Computed values

formula & space group & system & theory & result & experiment \\
\hline
orthorhombic MgAgP & Pnma & +1.5% isotropic strain within the (001) plane & PBE & unit cell dimension a 6.950 Å; b 4.055 Å; cell length c 7.666 Å; calculated density 5.017 g/cc; mean nearest-neighbour (NN) spacing 2.568 Å; distance from phosphorus to the closest atom in its first coordination shell 2.534 Å & - \\
tetragonal Cu$_{6}$TaVSe$_{8}$ & P-4m2 & +1% isotropic strain within the (001) plane & PBEsol & unit cell dimension a 7.940 Å; cell length c 5.537 Å; calculated density 5.923 g/cc; mean nearest-neighbour (NN) spacing 2.392 Å; distance from copper to the closest atom in its first coordination shell 2.387 Å; distance from Cu to its farthest first-shell neighbor 2.441 Å & - \\
trigonal PbSiCSn & P3m1 & under 2 GPa pressure & rev-vdW-DF2 & unit cell dimension a 3.282 Å; cell length c 17.43 Å; calculated density 7.476 g/cc; mean nearest-neighbour (NN) spacing 2.364 Å; distance from silicon to the closest atom in its first coordination shell 1.828 Å; distance from Si to its farthest first-shell neighbor 1.978 Å & - \\
LiInO2 & I41/amd & - & PBE & unit cell dimension a 4.375 Å; cell length c 9.521 Å; calculated density 5.605 g/cc; mean nearest-neighbour (NN) spacing 2.194 Å; distance from lithium to the closest atom in its first coordination shell 2.194 Å; distance from Li to its farthest first-shell neighbor 2.194 Å & a = 4.316, c = 9.347 Å (tetragonal, α-LiFeO2 type, X-ray diffraction) \\